{"compound": "Au2Ag3In2", "space_group": "C2/m", "method": "DFT-PBEsol", "density of states within about 0.4 eV of the Fermi energy [states/eV per atom]": 0.264}
{"compound": "MnGaGe", "space_group": "P4/nmm", "system": "Ga-site Re, 1 in 8", "method": "DFT-r2SCAN", "lattice parameter a [Å]": 4.032, "lattice parameter c [Å]": 5.854, "⟨dNN⟩ (dopant site, 9-fold coordination) [Å]": 2.641, "volume change per atom [%]": -0.514}
{"compound": "La3AgO6", "space_group": "P2/m", "system": "(110) surface, 9.5 Å film", "method": "DFT-r2SCAN", "calculated band-gap energy [eV]": 1.34}
{"compound": "Ta4Mo3", "space_group": "R-3m", "system": "neutral Mo-on-Ta antisite (site 1 of 2), 28-atom cell", "method": "rMS-RPBEl", "density of states within about 0.4 eV of the Fermi energy [states/eV per atom]": 0.715}
{"compound": "Cs5HBr4", "space_group": "Fmmm", "system": "Br-site Cl (site 2 of 2), 1 in 12", "method": "DFT-r2SCAN", "lattice parameter a [Å]": 7.247, "length of lattice vector b [Å]": 7.226, "lattice parameter c [Å]": 35.66, "volume change per atom [%]": -0.473}
{"compound": "SnSi4C3Ge2", "space_group": "P3m1", "system": "C-site P (next to 1 Si), 1 in 9", "method": "DFT (LDA)", "density of states within about 0.4 eV of the Fermi energy [states/eV per atom]": 0.181}
{"compound": "Ir3Ni4", "space_group": "I4/mmm", "method": "DFT-PBEsol", "lattice parameter a [Å]": 2.655, "lattice parameter c [Å]": 23.93}
{"compound": "In6GaP5As2", "space_group": "Cm", "system": "neutral Ga-on-As antisite defect (site 2 of 2), 42-atom cell, from the pure elements", "method": "DFT-r2SCAN", "remark": "doubtful", "defect formation enthalpy ΔHf [eV]": 2.05}
{"compound": "rhombohedral BaBiO3", "space_group": "R-3", "method": "vdW-DF-cx", "calculated largest spacing between adjacent energy levels near the Fermi level [eV]": 0.208, "calculated HOMO-LUMO energy gap ΔEHL [eV]": 0.208}
{"compound": "Sc2TiSnN", "space_group": "P4/mmm", "system": "N-site P, 1 in 6", "method": "r²SCAN+D3(BJ)", "density of states within about 0.4 eV of the Fermi energy [states/eV per atom]": 0.799}
{"compound": "Mo4S5Se2Te", "space_group": "Pm", "system": "freestanding sheet, 1 layer", "method": "HSE06+D3", "calculated Eg (direct) [eV]": 2.151}
{"compound": "SrMoO4 (strontium molybdate(VI))", "space_group": "P21/c", "system": "(001) surface, 3.5 Å film", "method": "DFT-r2SCAN", "E_vac − E_CBM [eV]": 2.64}
{"compound": "Ba5Ga2Bi5", "space_group": "C2/m", "method": "PET-OMAD-S (machine-learned potential)", "remark": "without LO-TO splitting", "highest optical phonon frequency at Γ [cm⁻¹]": 165}
{"compound": "ordered InAs0.875Sb0.125", "space_group": "R3", "method": "DFT-PBEsol", "remark": "doubtful: the k-points may have missed a band edge, or a crossing of bands", "calculated HOMO-LUMO energy gap ΔEHL [eV]": 0.029}
{"compound": "SrPtTeO6", "space_group": "P312", "method": "MACE-MPA-0 (machine-learned potential)", "lowest zone-centre optic mode frequency (negative when imaginary) [cm⁻¹]": 113.8}
{"compound": "LaIrAl2", "space_group": "Cmcm", "system": "(110) surface, 7.8 Å film", "method": "DFT-r2SCAN", "surface formation energy [J/m²]": 1.50}
{"compound": "MgTe", "space_group": "F-43m", "system": "Ag substituting for Mg, 1 in 27", "method": "DFT-r2SCAN", "lattice parameter a [Å]": 6.463, "⟨dNN⟩ (dopant site, 4-fold coordination) [Å]": 2.803, "volume change per atom [%]": -0.107}
{"compound": "Sr3Cd2P4", "space_group": "C2/m", "system": "P-site C (8-fold site), 1 in 16", "method": "DFT-r2SCAN", "ΔE_sub [eV]": 3.67}
{"compound": "CoFe2Se4", "space_group": "C2/m", "system": "(010) surface, 5.2 Å film", "method": "DFT-PBEsol", "surface formation energy [J/m²]": 0.66}
{"compound": "BaHCl2", "space_group": "P2/m", "method": "DFT-HSE06", "calculated band-gap energy [eV]": 6.81}
{"compound": "ScTiNi", "space_group": "Pnma", "method": "r²SCAN+rVV10", "ΔHf [eV atom⁻¹]": -0.37}
{"compound": "Sc3GaO", "space_group": "P63/mmc", "system": "(10-10) surface, 5.3 Å film", "method": "HSEsol", "remark": "doubtful: it includes the strain energy of another functional's geometry", "surface formation energy [J/m²]": 1.36}
{"compound": "Ag3Al2GaS6", "space_group": "P31m", "method": "DFT-PBEsol", "ΔHf [eV atom⁻¹]": -0.63}
{"compound": "Hf3Pt2Se10", "space_group": "C2/m", "system": "freestanding sheet, 1 layer", "method": "GAM", "orientationally averaged effective hole mass (harmonic average) [m0]": 0.390}